Within r²SCAN, cubic InNiZnZr (F-43m) is found to have an interband ε2 (3 eV) of 20 and an interband ε2 (5 eV) of 9.6.